Simulation summary

compound & symmetry & functional & zero-frequency electronic refractive index & electronic dielectric constant & n(589 nm) & Δn(λ → ∞) & birefringence at 589 nm & absorption threshold for vertical transitions at α = 1 μm⁻¹ [eV] \\
\hline
IrAs3O9 & No. 2 & r²SCAN shifted to the HSE06 gap & 1.84 & 3.37 & 1.89 & 0.118 & 0.148 & 3.16 \\